Simulation summary

We ran r²SCAN on PbHg4Te5 (space group Imm2) and found that its enthalpy of formation is -0.20 eV atom⁻¹.
We ran r2SCAN+SOC on AgLaZnIn2 (space group I-4m2) and found that its enthalpy of formation is -0.42 eV atom⁻¹.